trigonal Ge2 La1 Li1 Mg2 [P-3m1]
functional: DFT-r2SCAN
real part of the dielectric function at 633 nm: 12
imaginary part of the dielectric constant at a wavelength of 633 nm: 18

tetragonal Cu1 Ni1 Pd1 Pt1 [P4mm]
functional: DFT-r2SCAN
magnetic moment: 0.39 Bohr magnetons per atom

orthorhombic Cu1 Mo3 Ti4 [Pmmm]
functional: DFT-r2SCAN
ε$_{2}$^inter(0.5 eV): 116
ε$_{2}$^inter(0.75 eV): 78
ε$_{2}$^inter(1 eV): 56
ε$_{2}$^inter(1.25 eV): 32
ε$_{2}$^inter(1.5 eV): 24
ε$_{2}$^inter(2 eV): 24

orthorhombic As2 Cs1 P1 Rb1 [Fmmm]
functional: DFT-HSE06
calculated E$_{g}$^dir: 1.11 eV
calculated fundamental gap including spin–orbit effects: 1.04 eV

orthorhombic In5 Nb1 Rh6 [Cmmm]
functional: DFT-r2SCAN
plasma energy ħω_p: 3.60 eV
rms band velocity at the Fermi level: 4.66 ×10⁵ m/s
λ × ρ$_{0}$: 18.4 ×10⁻¹⁶ Ω m²
ħω_p,min: 2.14 eV
largest intraband plasma frequency: 5.07 eV
ρλ along the most favorable axis: 9.68 ×10⁻¹⁶ Ω m²

triclinic EuBO$_{3}$
functional: DFT-r2SCAN
average net Bader charge per Eu atom: 2.17 e
average net Bader charge per B atom: 2.41 e
average net Bader charge per O atom: -1.53 e

Ba2Pd3Sn [R-3m]
functional: DFT-r2SCAN
ρλ along the worst axis: 21.2 ×10⁻¹⁶ Ω m²

monoclinic B5 Ba1 K1 O9 [P2$_{1}$/c]
functional: DFT-r2SCAN
absolute value of the nuclear quadrupole coupling constant of barium: 69.0 MHz
position of the highest-frequency peak in the barium NQR spectrum: 38.4 MHz

monoclinic K1 Rh2 Se4 [P2/m]
functional: r2SCAN+rVV10
ε$_{2}$^inter(3 eV): 9.3
ε$_{2}$^inter(5 eV): 6.1

orthorhombic Ag2 Au2 Ga1 Mg1 [Pmc2$_{1}$]
functional: DFT-r2SCAN
ε$_{2}$^inter(3 eV): 6.0
ε$_{2}$^inter(5 eV): 3.9

orthorhombic Au5 Pt3 [Cmmm]
functional: DFT-r2SCAN
ε$_{2}$^inter(0.5 eV): 47
ε$_{2}$^inter(0.75 eV): 33
ε$_{2}$^inter(1 eV): 27
ε$_{2}$^inter(1.25 eV): 24
ε$_{2}$^inter(1.5 eV): 21
ε$_{2}$^inter(2 eV): 17

hexagonal O1 Zn1 [P6$_{3}$mc]
functional: DFT-r2SCAN
m* of holes parallel to the (001) plane: 1.8 m₀
c-axis hole effective mass: 2.5 m₀
measured: O1 Zn1 (wurtzite, P63mc): hole mass 0.59 m_e (in the basal plane, A valence band), hole mass 0.59 m_e (along c, 300 K)

Na2LiTiF6 [P21/c]
functional: r2SCAN+U
principal EFG component V$_{zz}$ at the Na site: -0.64 ×10²¹ V/m²
Na quadrupolar asymmetry parameter η$_{Q}$: 0.66
absolute value of the nuclear quadrupole coupling constant of sodium: 1.62 MHz
position of the highest-frequency peak in the sodium NQR spectrum: 0.866 MHz
principal EFG component V$_{zz}$ at the Li site: 0.065 ×10²¹ V/m²
Li quadrupolar asymmetry parameter η$_{Q}$: 0.49

tetragonal Mg1 Rh1 Zr4 [P4/mmm]
functional: DFT-r2SCAN
real part of the dielectric function at 633 nm: -4.4
imaginary part of the dielectric constant at a wavelength of 633 nm: 28

triclinic Cl6 H1 Np1 [P-1]
functional: r2SCAN+rVV10
m$_{e}$* (8° from [1−11]): 10 m₀
m$_{e}$* (14° from [111]): 26 m₀

ScNiPtZn [I-4m2]
functional: DFT-r2SCAN
elastic constant C$_{11}$: 194 GPa
elastic constant C$_{12}$: 131 GPa
elastic constant C$_{13}$: 133 GPa
elastic constant C$_{33}$: 211 GPa
elastic constant C$_{44}$: 82.0 GPa
elastic constant C$_{66}$: 95.8 GPa